First-principles data

## CrCuAl [#129], (110) slab, thickness t = 8.3 Å
r2SCAN meta-GGA results
calculated energy gap: 0.00 eV

## CaPtH4, (001) slab, roughly 10 angstroms thick, using the ordered phase's crystallographic axes, outermost hydrogen atoms replaced by fluorine
HSE12 results
calculated energy gap: 2.81 eV

## Hf2NbC3 [#164], (10-10) slab, thickness t = 11.1 Å
HSE06 hybrid DFT results
calculated energy gap: 0.00 eV

## Na3BaCa2Sb2Bi [#38]
DFT-LDA results
calculated energy gap: 0.68 eV

## Zr2VN2 [C2/m], (110) surface, 8.2 Å film
HSE06 hybrid DFT results
calculated energy gap: 0.00 eV

## Hf2Nb2CN2 [#44], (100) slab, thickness t = 11.0 Å
HSE03 results
calculated energy gap: 0.00 eV

## Ba3Sr2In4 [#164], (10-11) slab, thickness t = 13.8 Å
DFT (PBEsol) results
calculated energy gap: 0.00 eV

## BaPtZn3 [#36], (110) slab, thickness t = 8.1 Å
DFT (PBEsol) results
calculated energy gap: 0.00 eV

## NbRh [#51], (001) slab, thickness t = 14.4 Å
HISS results
calculated energy gap: 0.00 eV
expt.: bulk NbRh (L1_0, P4/mmm): band gap = 0 eV (a metal, no gap)

## NbRh3 [#221]
vdW-DF-cx results
calculated energy gap: 0.00 eV

## La5Ag4Sn [#123]
HISS results
calculated energy gap: 0.00 eV

## RbTl2NbSe4 [#121]
RS-DDH results
calculated energy gap: 2.89 eV

## CrPdP [#189], (10-10) slab, thickness t = 5.5 Å
HSE06 hybrid DFT results
calculated energy gap: 0.00 eV

## BaAgZn2Ga [#5]
DFT (PBEsol) results
calculated energy gap: 0.00 eV

## CaPd2GeSi [#107]
HSEsol+SOC results
calculated energy gap: 0.00 eV

## Ru2PtNiAl4 [#123], (110) slab, thickness t = 4.3 Å
HSE06 hybrid DFT results
calculated energy gap: 0.00 eV

## Co2Ag2Cu [#12]
optPBE-vdW results
calculated energy gap: 0.00 eV

## HfZrCoSi2 [C2/m]
TPSS results
calculated energy gap: 0.00 eV

## NiHfAs2, (100) slab, roughly 10 angstroms thick, using the ordered phase's crystallographic axes, outermost arsenic atoms replaced by antimony
HSE06 hybrid DFT results
calculated energy gap: 0.00 eV

## HgB2SnO6 [R-3]
HSE06 hybrid DFT results
calculated energy gap: 3.50 eV

## Sc5GaN6 [#12], (010) slab, thickness t = 9.4 Å
HSEsol results
calculated energy gap: 1.98 eV

## K2PdF4 [#12], (110) slab, thickness t = 15.0 Å
r2SCAN meta-GGA results
calculated energy gap: 2.34 eV

## BaCaSi [#62]
optPBE-vdW results
calculated energy gap: 0.24 eV

## Pd5Se [#12], (010) slab, thickness t = 6.5 Å
HSE06 hybrid DFT results
calculated energy gap: 0.00 eV